DFT results

In5Sb3S3 (Pmm2), on the lattice of In5Sb3Se3 by PET-OMat-S (machine-learned potential) -> lowest optical phonon at the zone centre (negative if imaginary) 24.85 cm⁻¹